2H-SiC (P63mc), started as wurtzite; PBEsol; structural energy difference relative to the R3m form: -625.5 meV atom⁻¹